zirconium sulfide (ZrS3) [P21/m, no. 11], uniaxial [001] strain of -2.25%, laterally clamped by r2SCAN+rVV10 => mean electron mass 0.77 electron masses
GeTe2 [P41212, no. 92] by PBEsol+D3(BJ) => mean electron mass 0.55 electron masses